## the gas-phase reaction [TiH4]2 → 2 TiH4
a collision-limit estimate on ωB97M(2)//PBE0-D3(BJ) results
remark: not checked against measurements
log10 of the upper limit to the high-pressure-limit rate constant (s⁻¹) at 200 °C: -5.9
log10 of the upper limit to the high-pressure-limit rate constant (s⁻¹) at 300 °C: -2.1
log10 of the upper limit to the high-pressure-limit rate constant (s⁻¹) at 400 °C: 0.7

## gas-phase reaction CuCl(SMe2) → CuCl + Me2S
a collision-limit estimate on PBE0-D3(BJ) results
remark: not checked against measurements
log10 of the upper limit to the high-pressure-limit rate constant (s⁻¹) at 200 °C: -1.8
log10 of the upper limit to the high-pressure-limit rate constant (s⁻¹) at 300 °C: 1.5
log10 of the upper limit to the high-pressure-limit rate constant (s⁻¹) at 400 °C: 3.8

## gas-phase reaction Cr(CO)5(PH3) → Cr(CO)5 + PH3
a collision-limit estimate on PBE0-D3(BJ) results
remark: not checked against measurements
log10 of the upper limit to the high-pressure-limit rate constant (s⁻¹) at 200 °C: 1.0
log10 of the upper limit to the high-pressure-limit rate constant (s⁻¹) at 300 °C: 4.1
log10 of the upper limit to the high-pressure-limit rate constant (s⁻¹) at 400 °C: 6.2

## gas-phase reaction Ni(triaz)2 → Ni(triaz) + triaz, triaz: 1,3-diisopropyltriazenido
a collision-limit estimate on PBE0-D3(BJ) results
remark: not checked against measurements; a ground state's spin is unsure
log10 of the upper limit to the high-pressure-limit rate constant (s⁻¹) at 200 °C: -12.5
log10 of the upper limit to the high-pressure-limit rate constant (s⁻¹) at 300 °C: -6.4
log10 of the upper limit to the high-pressure-limit rate constant (s⁻¹) at 400 °C: -2.2